DFT results

We ran PBE0-D3(BJ)//ωB97X-D3(BJ) on the gas-phase dissociative electron attachment e⁻ + (COF)2 → FCO⁻ (much stretched) + FCO (parent molecule: oxalyl fluoride) (remark: not checked against measurements) and found that its minimum energy thermochemically required for the reaction at 0 K is 1.53 eV.